First-principles data

BEEF-vdW gives a neutral Ga antisite on the Na site (Ga(Na)) (site 1 of 2) in tetragonal Na3GaI4 (sodium gallium iodide) (I4/mmm) (32-atom host supercell, chemical potentials taken from the elemental phases) (remark: doubtful: it includes the strain energy of another functional's geometry) a formation energy of 1.78 eV.

SCAN+rVV10 gives a neutral Ga antisite on the Sb site (Ga(Sb)) (next to 1 Ga and 3 In) in triclinic In4Ga2As3Sb3 (P1) (36-atom host supercell, chemical potentials taken from the elemental phases) (remark: doubtful: it includes the strain energy of another functional's geometry) a formation energy of 1.14 eV.

GGA-PBEsol gives a neutral Sc monovacancy (V(Sc)) (site 2 of 2) in orthorhombic YScN2 (yttrium scandium nitride) (Pmmm) (24-atom host supercell, chemical potentials taken from the elemental phases) (remark: doubtful) a formation energy of 9.87 eV.

r²SCAN predicts that a neutral H interstitial (H(i)) in triclinic HfTa4Nb2C7 (hafnium tantalum niobium carbide) (P-1) (28-atom host supercell, chemical potentials taken from the elemental phases) has a formation energy of 1.75 eV.

MACE-MPA-0 (machine-learned potential) predicts that a neutral Al monovacancy (V(Al)) (next to 9 Al and 3 Ga) in rhombohedral intermetallic Ag3Ga2Al6 (R-3m) (44-atom host supercell, chemical potentials taken from the elemental phases) has a formation energy of 0.44 eV.

optB88-vdW gives a neutral Ga antisite on the Ag site (Ga(Ag)) in hexagonal intermetallic CaAg3Ga2 (P6/mmm) (36-atom host supercell, chemical potentials taken from the elemental phases) (remark: doubtful: it includes the strain energy of another functional's geometry) a formation energy of -0.06 eV.

optB86b-vdW predicts that a neutral O monovacancy (V(O)) (site 2 of 4) in monoclinic MgZrNb2O8 (magnesium zirconium niobium oxide) (C2) (24-atom host supercell, chemical potentials taken from the elemental phases) (remark: doubtful: it includes the strain energy of another functional's geometry) has a formation energy of 5.27 eV.

r²SCAN gives a neutral S monovacancy (V(S)) (next to 2 Cu and 2 Pt) in orthorhombic PtCuPS2 (Cmc2_1) (30-atom host supercell, chemical potentials taken from the elemental phases) a formation energy of 2.27 eV.